With r2SCAN+U, we obtain for CuVO2 in C2/c a density of 5.42 g/cm³ and an energy above competing phases of 45 meV/atom. Calculations on ZnNiO2 in R-3m with r2SCAN+U yield a density of 6.86 g/cm³ and an energy above competing phases of 61 meV/atom. Calculations on La2ZrSeS4 in Pbam with r2SCAN+rVV10 yield a density of 5.12 g/cm³, an energy above competing phases of 64 meV/atom and a cohesive energy of 5.90 eV/atom. With GGA-PBE, we obtain for La4IrSbSe2 in I4/mmm a density of 7.04 g/cm³, an energy above competing phases of 71 meV/atom, a cohesive energy of 5.44 eV/atom and a states at Fermi level of 1.03 per eV per atom. With GGA-PBE, we obtain for Na2CrO2F in P6_3mc a density of 3.74 g/cm³, an energy above competing phases of 48 meV/atom and a cohesive energy of 4.41 eV/atom. With GGA-PBEsol, we obtain for AuIn2 in Fm-3m a density of 10.13 g/cm³ and a states at Fermi level of 0.34 per eV per atom. Experiment gives it a density of 10.3 g/cm³. With r²SCAN, we obtain for LiCoSbO4 in C2/m a density of 5.71 g/cm³, an energy above competing phases of 60 meV/atom and a cohesive energy of 4.50 eV/atom. Calculations on Eu2GdGaS5 in P-1 with GGA-PBE yield a density of 5.22 g/cm³, an energy above competing phases of 37 meV/atom, a cohesive energy of 4.55 eV/atom and a states at Fermi level of 0.21 per eV per atom. Calculations on LiSr2ReO6 in I4/m with GGA-PBE yield a density of 6.13 g/cm³ and a cohesive energy of 5.51 eV/atom. With r²SCAN, we obtain for Na5LiSb2 in P-4m2 a density of 3.09 g/cm³, an energy above competing phases of 34 meV/atom and a cohesive energy of 2.08 eV/atom. With r2SCAN+rVV10, we obtain for Na2Ti2TeO8 in Pnnm a density of 3.99 g/cm³, an energy above competing phases of 31 meV/atom and a cohesive energy of 5.30 eV/atom. Calculations on Cd3Mn2O5 in R-3m with r2SCAN+U yield a density of 7.16 g/cm³, an energy above competing phases of 17 meV/atom and a states at Fermi level of 0.02 per eV per atom. Calculations on Cs2CdIBr3 in P4/nmm with r²SCAN yield a density of 4.30 g/cm³, an energy above competing phases of 0 meV/atom and a cohesive energy of 2.69 eV/atom. With r2SCAN+U, we obtain for Cs2KMnO4 in P2_1/m a density of 4.12 g/cm³. With r2SCAN+U+rVV10, we obtain for K3MnInCl6 in R-3m a density of 2.42 g/cm³ and an energy above competing phases of 87 meV/atom. Calculations on Cs2CuNbSe4 in Fddd with r2SCAN+rVV10 yield a density of 4.65 g/cm³ and a cohesive energy of 4.07 eV/atom.